Calculated properties

| Formula | Theory | Al-N distance in the transition state (breaking bond) [Å] | Magnitude of the transition state's imaginary frequency (rigid slab) [cm-1] | Net Bader charge on the adsorbate in the transition state [e] | Zero-point correction to the forward barrier [eV] |
|---|---|---|---|---|---|
| reaction Al(N(CH3)2)2(CH3)* → Al(N(CH3)2)(CH3)* + N(CH3)2* on Al-terminated D023-ZrAl3(110) | rev-vdW-DF2 | 2.84 | 159 | -1.24 | -0.05 |